Computed values

bare Rh(111), surface Rh atom (bonded to 9 Rh, and to Cl and Mo of the adsorbate; 0.2 Å above the adsorbate-free surface's top heavy atom; one of 2 alike) beside the adsorbed product of the step MoCl5 → MoCl4* + Cl*, coverage 1.01 per nm² by r2SCAN+rVV10 (remark: the product may have lower forms) → shortest bond length Rh-Rh 2.65 Å, longest bond length Rh-Rh 2.82 Å, bond length Rh-Cl (to the adsorbate) 2.41 Å, bond length Rh-Mo (to the adsorbate) 2.80 Å